Compound  Symmetry  Method  Result  expt.
PtHf2S5  P63/mmc  r2SCAN+rVV10  cell volume per atom 23.3 Å3/atom  -
Gd2CrNiSi4(011) surface  Pmmn  r2SCAN  E_vac − E_F 3.40 eV  -
Cu2Cd2O5  R-3m  r2SCAN  cell volume per atom 11.9 Å3/atom  -
GeSbAsSe5  C2  r2SCAN+rVV10  formation energy per atom -0.22 eV/atom  -
B2 strontium oxide  -  r2SCANh  calculated direct gap E_g^dir 4.19 eV; volumetric mass density 5.80 g cm⁻³; energy relative to the most stable decomposition products 381 meV per atom  SrO (NaCl type, Fm-3m): smallest direct gap = 5.79 eV (single crystal, 2 K, direct gap at X point); SrO (rock-salt, Fm-3m): density = 5.1 g/cm³
aluminum orthoborate  C2/c  r2SCAN  volumetric mass density 3.81 g cm⁻³; energy relative to the most stable decomposition products 51 meV per atom; cohesion energy 6.57 eV/atom  -
FeSbO4  I41md  r2SCAN+U  max. AM spin splitting 0.59 eV; mean altermagnetic spin-splitting energy ⟨ΔE⟩ 0.126 eV; energy of the lowest non-altermagnetic order relative to the lowest altermagnetic order 14.1 meV per magnetic atom  -
SrCu2O2  I41/amd  r2SCAN  cell volume per atom 14.6 Å3/atom  -
Y2HfSi  Cm  r2SCAN  formation energy per atom -0.48 eV/atom  -
TaMoMn4Al2  P4/mmm  r2SCAN  formation energy per atom -0.18 eV/atom  -
ScZrTa4C4  R-3m  r2SCAN  magnetic moment 0.00 Bohr magnetons per atom  -
Nb3MoMn8Sn4  Pm-3m  r2SCAN  maximum local magnetic moment 3.51 μ_B; spontaneous magnetization 0.96 T; abs(P(E_F)) 22 %  -